Calculated properties

With r2SCAN+rVV10, we obtain for the (001) surface of SbOF3 (P-1) (ending in F over F, from the bulk band edges) an E_vac − E_VBM of 10.21 eV. Calculations on As on Se's site in Cu3PSe4 (I-42m) with r2SCAN with HSE06 band edges yield a number of unpaired electrons in the 0 charge state of 1 and a number of unpaired electrons in the -1 charge state of 0.00. Calculations on a neutral Cu vacancy in famatinite-type Cu3SbSe4 (under Cu-rich growth conditions, 2a site at x = 0, y = 0, z = 0) with DFT (r2SCAN) yield an E_form of 0.44 eV. Calculations on a C substitutional on O in sodium orthogermanate (P-1, no. 2) (lattice site 2i, frac. coords [0.35, 0.85, 0.93]) with r2SCAN with HSE06 band edges (remark: further charges may be stable) yield an acceptor ionization energy (0/-) of 3.90 eV and a trap depth Ec − Et (0/-) of 0.76 eV. With DFT (r2SCAN), we obtain for the (0 0 1) surface of silicon(IV) oxide (P2_1/c, no. 14) (outermost layer O, subsurface SiO) a vertical relaxation of surface oxygen (negative towards the centre of the slab) of -1.21 Å. With DFT (r2SCAN), we obtain for the (0001) surface of C36 Laves phase HfZn2 (outermost layer 3 Zn, subsurface Hf and Zn and, on the other side, outermost layer Hf, subsurface Zn) an average surface energy of the two slab faces of 1.80 J/m2 and a half the trace of the mean surface stress tensor (tensile positive) of 1.7 N/m. Calculations on the (10-10) surface of Y3As2Te (P-3m1, no. 164) (outermost layer Y (out of YAs), subsurface As (out of YAs) and YTe) with r2SCAN+rVV10 yield a vertical relaxation of surface yttrium (negative towards the centre of the slab) of -0.36 Å. With hybrid DFT (HSE06), we obtain for Mg interstitial migration in indium gallium zinc oxide (P2/m, no. 10) (ordered crystalline, +2 charge state) a migration energy along [0 1 0] of 0.88 eV. With r2SCAN with HSE06 band edges, we obtain for a Ga vacancy in Ca3Ga2N4 (calcium gallium nitride) (C2/c, no. 15) (in the growth environment that most promotes this defect) (remark: further charges may be stable) a charge-state -2 formation energy (EF at the VB maximum) of 6.17 eV and a charge-state -3 formation energy (EF at the VB maximum) of 7.25 eV. Calculations on the (0 0 1) surface of Y3Ni4B4C3 (I4/mmm, no. 139) (outermost layer YC, subsurface B, 2 Ni, B, YC and B) with DFT (r2SCAN) yield a WF of 2.89 eV. With hybrid DFT (HSE06), we obtain for a defect pair of an Al substitutional on Hf and a Mg substitutional on Hf in monoclinic hafnium dioxide (P2_1/c, no. 14) (remark: the host may rearrange around Al_Hf–Mg_Hf(0)) an E_bind (Al_Hf^0 + Mg_Hf^0 -> (Al_Hf–Mg_Hf)^0, positive if bound) of 1.11 eV. With hybrid DFT (HSE06), we obtain for a randomly substituted solid solution of La3Ir0.375Nb0.625O7 (Cmcm, no. 63) a calculated electronic band gap of 1.77 eV.